First-principles data

Task: estimate the HISS result for the vacancy-sulfur pair (V$_{\mathrm{O}}$–S$_{\mathrm{O}}$) in m-HfO$_{2}$ (on the O site with 3 Hf neighbours at a mean 2.08 Å and the O site with 3 Hf neighbours at a mean 2.08 Å, net spin 1 μB at charge +3 and 0 μB at charge +2, in a metastable form at charge +3) (remark: it has rearranged away from the named sites; one charge is never the lowest (negative U); such values missed their lab check).
Answer: emission width at 0 K (electron capture at charge +3) 0.55 eV

Q: What does RPBE on rescaled r2SCAN geometries give for the interstitial N-N pair in Co (space group Fm-3m) (108-site supercell, 2.61 Å apart, sharing 2 host neighbours, each N beside 6 Co) (remark: not checked against measurements)?
A: The binding energy (positive if they attract) is -0.194 eV.

Q: What does LAK with a full core hole on r2SCAN geometries give for an O atom (neighbours Ga at 1.86 Å (which has 4 O), Ga at 1.90 Å (4 O), Zn at 1.93 Å (4 O)) in amorphous gallium-zinc oxide (1:1 Ga:Zn) (defect-free, quenched sample 7, 1 eV broadening, energy scale calibrated to ZnO's measured peak) (remark: such values missed their lab check; a learned potential made the glass)?
A: The onset of the O K-edge absorption (where the cross-section reaches 0.25 Mb) is 532.69 eV, the centroid of the O K-edge absorption (over 528 to 548 eV) is 538.56 eV, the peak energy of the O K-edge absorption (1st of 2 peaks) is 535.0 eV and the peak energy of the O K-edge absorption (2nd of 2 peaks) is 537.9 eV.

Task: estimate the r2SCAN+rVV10 result for a Cl atom (in AlCl2; bonded to Al; one of 2 alike) of the adsorbed product of the step O-H* + AlCl3 → O-AlCl2* + HCl on ZnO(10-10) (wurtzite), hydroxylated, with 3.0 terminal OH/nm², 3.0 bridging OH/nm² and 3.0 H$_{2}$O/nm² (coverage 0.75 per nm²) (remark: the product may have lower forms).
Answer: bond length Cl-Al 2.14 Å and height above the adsorbate-free surface's top heavy atom 1.2 Å

Q: What does rev-vdW-DF2 give for CH$_{3}$C(O)O_ads on rhodium (100) (remark: this method missed its lab check)?
A: The formation energy (against CH4(g), H2O(g) and H2(g)) is 1.31 eV.

Q: What does HSE06 on r2SCAN+rVV10 geometries give for SnS2 (space group P-3m1) (1T polytype, in tension along [2-1-10], other stresses relaxed) (remark: past the first instability in r2SCAN+rVV10; on a coarse k-mesh that may miss the band edges)?
A: The band gap (at r2SCAN+rVV10's highest stress) is 0.66 eV.

Task: estimate the HSE06 ΔSCF on r2SCAN geometries result for a Zn atom (with a share of the trapped electrons; neighbours O at 1.92 and 2.07 Å; nearest metal Zn at 2.42 Å; 2.49 Å from the defect) at interstitial H (charge -1; as a hydroxyl; nearest metals Zn at 2.5 Å, Zn at 2.5 Å, Zn at 2.6 Å, Zn at 2.6 Å and Zn at 2.9 Å) in amorphous Ga-Zn oxide (Ga:Zn = 1:5) (remark: not checked against measurements; a learned potential made the glass; it may ionize in a larger cell; metals trap two of the electrons, and in HSE06 such forms are almost never as stable as charge +1; includes a lasting rearrangement of the glass; without the cell's charged background, about 0.2 eV higher per unit of positive charge).
Answer: core-level Zn 2p binding-energy shift (relative to its element's mean in the defect-free film) 0.02 eV

Q: What does RPBE on rescaled rev-vdW-DF2 geometries give for arsenic incorporated at one Si lattice site 0.4 Å beneath the ZrSi$_{2}$(021) surface (Si-terminated) (axes c < a < b) (remark: the same calculation in rev-vdW-DF2 missed its lab check on pure metals)?
A: The substitution energy (As taken from gaseous AsH3 minus 3/2 H2, Si returned to solid Si) is -1.44 eV and the segregation energy (from the like site 5.3 Å deep, negative if this site is favored) is -0.99 eV.

Task: estimate the DD-r2SCAN result for molybdenum on the cadmium site in CdTe (net spin 2 μB at charge +2 and 3 μB at charge +1).
Answer: transition level above valence band (+2/+1) 0.52 eV and transition level below conduction band (+2/+1) 1.27 eV

Task: estimate the r2SCAN+rVV10 on r2SCAN geometries result for one impact of a neutral 25 eV Ar atom on (100)-oriented silicon with 8.5 × 10¹⁴ fluorine atoms/cm² added to its bare p(2×2) asymmetric-dimer surface (incident along the normal, on a line that passes 0.78 Å from F 1.4 Å above the top and 0.24 Å from Si 0.1 Å below the top, slab at 0 K, at the moment of the greatest force on the projectile) (remark: not checked against measurements; one trajectory, not a mean).
Answer: potential energy (relative to the slab at rest and the projectile far away) 7.27 eV

Q: What does r²SCAN give for an O atom (bonded to 1 In, 1 Ga and 1 Zn; 4.00 Å from the defect) at interstitial H (charge -1; as H on metal; nearest metals In at 1.8 Å, Zn at 2.0 Å, Ga at 2.7 Å, In at 2.8 Å and Zn at 2.9 Å) in amorphous In-Ga-Zn-O (In:Ga:Zn = 3:1:2) (remark: not checked against measurements; a learned potential made the glass; usually not the lowest form at this charge; includes a lasting rearrangement of the glass; without the cell's charged background, about 0.2 eV higher per unit of positive charge; with the core hole its sign may differ)?
A: The initial-state O 1s binding-energy shift (relative to its element's mean in the defect-free film) is 0.06 eV and the initial-state O 1s binding-energy shift (relative to the same atom without the defect) is -0.15 eV.

Q: What does HSE06 on r2SCAN+rVV10 geometries give for zinc blende ZnO doped with 16.7% Co on the cation sites (stress-free, one quasi-random Zn40Co8O48 cell) (remark: not checked against measurements; an electronic state is unsure)?
A: The highest filled level relative to the wurtzite phase's (aligned at the anions) is -0.09 eV and the lowest empty level relative to the wurtzite phase's (aligned at the anions) is -0.11 eV.

Task: estimate the GGA-PBEsol result for perovskite SrZrO$_{3}$ with 2 substitutional Y_Zr and 1 V_O in 8 formula units (lowest arrangement found, stress-free, space group Pm, pseudocubic axes a ≤ b ≤ c) (remark: the same calculation in r2SCAN+rVV10 missed its lab check; the cell is polar, so this may be a frozen ferroelectric's response).
Answer: soft-mode frequency along a 61 cm-1, soft-mode frequency along b 209 cm-1, soft-mode frequency along c 64 cm-1, soft-mode share of the ionic permittivity along a 0.21, soft-mode share of the ionic permittivity along b 0.22 and soft-mode share of the ionic permittivity along c 0.14

Q: What does binary-encounter-Bethe (BEB) theory on G0W0 levels//ωB97X-D3(BJ) give for gaseous AsH2(SH) (name: (sulfanyl)arsine) (remark: not checked against measurements)?
A: The electron-impact ionization rate coefficient (Maxwellian electrons, kT = 2 eV) is 3.8e-16 m³/s, the electron-impact ionization rate coefficient (Maxwellian electrons, kT = 3 eV) is 2.9e-15 m³/s, the electron-impact ionization rate coefficient (Maxwellian electrons, kT = 5 eV) is 1.7e-14 m³/s and the electron-impact ionization rate coefficient (Maxwellian electrons, kT = 10 eV) is 7.9e-14 m³/s.

Q: What does r²SCAN give for the V_Si–F complex in MoSi$_{2}$ (space group I4/mmm) (F next to 1 Mo and 4 Si)?
A: The shortest F-Mo distance is 2.14 Å, the shortest F-Si distance is 2.49 Å and the distance of F from the nearest ideal Si site (a vacated one) is 0.51 Å.

Q: What does PBEsol + Kubo-Greenwood give for amorphous Co65Mo35 (melt-quenched, begun with parallel moments, atoms at rest, two spin channels in parallel) (remark: this method missed its lab check on glasses; spin mixing could raise it; a learned potential made the glass)?
A: The residual resistivity is 110 μΩ cm.

Q: What does rev-vdW-DF2//r2SCAN+rVV10 give for C$_{2}$H$_{6}$ on bare beta-Si$_{3}$N$_{4}$(0001) (coverage 0.67 per nm², reacted: split into C2H5 (on Si) and H (on N), 1 C-H bond opened) (remark: not checked against measurements; the surface is metastable, as it has a lower form; other products may be lower)?
A: The reactive adsorption energy from the gas (negative if exothermic) is -1.89 eV.

Task: estimate the PBEsol ΔSCF on r2SCAN+rVV10 geometries result for a C atom (bonded to F, and to 3 Ru of the surface) of intact adsorbed CF on 1 ML H(fcc)/Ru(0001) (coverage 0.99 per nm²) (remark: its lab check passed, but had no case like this; at best metastable, as a reacted form is lower; a bond of the surface opens).
Answer: core-level C 1s binding energy (from the Fermi level, calibrated to one measured line) 285.23 eV

Task: estimate the GGA-PBEsol result for the 16-formula-unit anatase TiO$_{2}$ cell containing 1 Zn_Ti and 2 F_O (lowest arrangement found, stress-free, space group P-4m2, the ideal anatase cell's axes a ≤ b) (remark: not checked against measurements).
Answer: lattice constant a 3.784 Å, lattice constant b 3.784 Å, lattice constant c 9.563 Å and volume per formula unit 34.23 Å³

Task: estimate the CCSD(T)//ωB97X-D3(BJ) result for the formation of the ZrCl$_{3}$(AsH$_{3}$)⁺/Cl⁻ ion pair in electron collisions with free ZrCl$_{4}$(AsH$_{3}$) molecules (remark: not checked against measurements).
Answer: thermochemical threshold energy at 0 K 7.64 eV

Task: estimate the r2SCAN+rVV10 result for the etch step CCl4(g) → CCl3 (on 1 Ru) + Cl (on 1 Ru), where the CCl3 is held only through its Cl, with no bond from its C to the surface (CCl4 breaking its C-Cl bond) on bare RuO$_{2}$(110) surface (1.18 nm² cell) (remark: not checked against measurements; r2SCAN+rVV10's magnetism here may be an artefact).
Answer: activation barrier (from the adsorbed state) 0.30 eV, transition-state energy (relative to the separated reactants) -0.90 eV and overall barrier (largest rise from any state to a later one) 0.30 eV

Task: estimate the HSE06 on r2SCAN+rVV10 geometries result for AlN (wurtzite), Li content 8.33% and Si content 16.7% of cation sites (stress-free, one quasi-random Al36Si8Li4N48 cell, lowest unconstrained path found for polarization reversal in 48 formula units).
Answer: calculated band gap (at the transition state) 3.67 eV

Q: What does HISS give for F on O's site next to interstitial H in α-quartz SiO2 (space group P3221) (net spin 1 μB at charge +1 and 0 μB at charge 0) (remark: one charge is never the lowest (negative U); such values missed their lab check)?
A: The relaxation energy (charge 0, from the geometry of charge +1) is 4.47 eV.

Q: What does rev-vdW-DF2 give for interstitial O beneath the TiN(100) surface (1.4 O atoms/nm², most stable site up to 2.15 Å deep) (remark: a host atom moved far off its site)?
A: The vibrational frequency of O in the fixed host (lowest of three modes) is 253 cm⁻¹, the vibrational frequency of O in the fixed host (middle of three modes) is 371 cm⁻¹ and the vibrational frequency of O in the fixed host (highest of three modes) is 488 cm⁻¹.